Computed values

According to rev-vdW-DF2, Me3Ga adsorbed on adsorbate-free Ta(110) (coverage 0.81 per nm², reacted: split into GaCH3 (on Ta) and 2 × CH3 (on Ta), 2 Ga-C bonds opened) (remark: the same calculation in r2SCAN+rVV10 missed its lab check; other products may be lower) has a reactive adsorption energy E_ads vs. gas-phase adsorbate (more negative = stronger binding) of -3.41 eV.
According to RPBE-D3//r2SCAN+rVV10, OH adsorbed on α-cristobalite SiO2(101) with 4.9 Si-CH3 per nm² (coverage 0.61 per nm², reacted: its O on 1 Si, CH3 came loose from the slab, and in the surface 1 Si-C bond opened) (remark: not checked against measurements; other products may be lower) has a reactive adsorption energy E_ads vs. gas-phase adsorbate (more negative = stronger binding) of -1.88 eV.